β-gallium(III) oxide, defect pair of a substitutional F impurity at the O site and a substitutional N impurity at the O site, net charge +1, electron spin 1/2, host O sites with 3 bonds to Ga averaging 1.91 Å and 3 averaging 1.87 Å, symmetry close to C1 | DD-PBE0 on HSE06 geometries | sum of F atomic spin populations: 0.00 electrons | sum of Ga atomic spin populations: -0.01 electrons | sum of N atomic spin populations: 0.89 electrons | sum of O atomic spin populations: 0.12 electrons
sinoite (disilicon dinitride oxide), defect pair of a substitutional F impurity at the O site and a vacancy on the Si sublattice, spin-1/2 center with charge -2 and roughly C1 symmetry | PBEsol on HSE06 geometries | sum of F atomic spin populations: 0.00 electrons | sum of N atomic spin populations: 0.95 electrons | sum of O atomic spin populations: 0.01 electrons | sum of Si atomic spin populations: 0.04 electrons
IGZO (InGaZnO₄) [P2/m], defect pair of a substitutional F impurity at the O site and a substitutional N impurity at the O site, Ga and Zn ordered in rows, charge +1, spin 1/2, on the O site with 2 Ga and 2 Zn at a mean 2.03 Å and the O site with 3 In and 1 Zn at a mean 2.12 Å, about Cs symmetry | DD-PBE0 on HSE06 geometries | sum of F atomic spin populations: 0.01 electrons | sum of Ga atomic spin populations: -0.01 electrons | sum of In atomic spin populations: 0.00 electrons | sum of N atomic spin populations: 0.86 electrons | sum of O atomic spin populations: 0.13 electrons | sum of Zn atomic spin populations: 0.02 electrons
c-silicon, defect pair of a lattice vacancy and F in an interstitial position, charge q = -1, electron spin 1, symmetry ≈ C_3v | DD-PBE0 on HSE06 geometries | sum of F atomic spin populations: 0.06 electrons | sum of Si atomic spin populations: 1.94 electrons
c-indium(III) oxide, defect pair of F in an interstitial position and H in an interstitial position, spin-1/2 center with charge +1 and roughly C1 symmetry | r²SCAN on HSE06 geometries (remark: the defect's images may have set the spin's place) | sum of F atomic spin populations: 0.02 electrons | sum of H atomic spin populations: 0.00 electrons | sum of In atomic spin populations: -0.02 electrons | sum of O atomic spin populations: 1.00 electrons
cubic Y2O3 [Ia-3], F on O's site, charge 0, spin 1/2, about C1 symmetry | PBEsol on HSE06 geometries (remark: this charge is never the stable one) | sum of F atomic spin populations: 0.01 electrons | sum of O atomic spin populations: 0.38 electrons | sum of Y atomic spin populations: 0.61 electrons
wurtzite GaN [P63mc], P on N's site next to interstitial F, charge 0, spin 1/2, about Cs symmetry | r²SCAN on HSE06 geometries (remark: this charge is never the stable one) | sum of F atomic spin populations: 0.13 electrons | sum of Ga atomic spin populations: 0.18 electrons | sum of N atomic spin populations: 0.30 electrons | sum of P atomic spin populations: 0.38 electrons
zinc-blende SiGe [F4̄3m], F in an interstitial position, ordered alloy, charge state 0, S = 1/2, approximately Cs symmetry | PBEsol on HSE06 geometries (remark: this charge is never the stable one) | sum of F atomic spin populations: 0.03 electrons | sum of Ge atomic spin populations: 0.53 electrons | sum of Si atomic spin populations: 0.45 electrons
monoclinic zirconium dioxide [P2₁/c], defect pair of a substitutional F impurity at the O site and H in an interstitial position, +1 charge state, spin-1/2, at the O site with 3 Zr neighbors at an average distance of 2.09 Å, near-C1 symmetry | r²SCAN on HSE06 geometries (remark: this charge is never the stable one) | sum of F atomic spin populations: 0.01 electrons | sum of H atomic spin populations: 0.01 electrons | sum of O atomic spin populations: 0.31 electrons | sum of Zr atomic spin populations: 0.67 electrons
HZO (HfZrO₄) [Pc], defect pair of a substitutional F impurity at the O site and a vacancy on the O sublattice, polar orthorhombic phase, Hf and Zr in alternate (001) planes, charge 0, spin 1/2, on the O site with 2 Hf and 1 Zr at a mean 2.11 Å and the O site with 2 Hf and 2 Zr at a mean 2.19 Å, about C1 symmetry | r²SCAN on HSE06 geometries | sum of F atomic spin populations: 0.01 electrons | sum of Hf atomic spin populations: 0.33 electrons | sum of O atomic spin populations: 0.28 electrons | sum of Zr atomic spin populations: 0.39 electrons
alpha-quartz SiO2 [P3221], F on O's site next to Mg on Si's site, charge 0, spin 1/2, about C1 symmetry | HSE (remark: HSE06, which gave the structure, may spread the hole too far) | sum of F atomic spin populations: 0.00 electrons | sum of Mg atomic spin populations: -0.01 electrons | sum of O atomic spin populations: 1.01 electrons | sum of Si atomic spin populations: -0.01 electrons
rutile (titania), substitutional F impurity at the O site, Q = 0, S = 1/2, point group ~Cs | HSE | sum of F atomic spin populations: 0.02 electrons | sum of O atomic spin populations: 0.04 electrons | sum of Ti atomic spin populations: 0.94 electrons